Compound & Space group & Case & Functional & Remark & Result \\
\hline
PdIn$_{2}$ intermetallic & - & (111) surface slab, ca. 7 Å thick & DFT (PBEsol) & doubtful & density of states within about 0.2 eV of the Fermi level 0.552 states/eV per atom \\
CuIn2Se3Cl & Cm & - & DFT (PBEsol) & - & shear modulus (Hill average) 12.67 GPa; Young's modulus (Hill average) 32.39 GPa; Poisson's ratio (Hill average) 0.279; longitudinal speed of sound in a polycrystal 2.877 km/s; transverse speed of sound in a polycrystal 1.594 km/s \\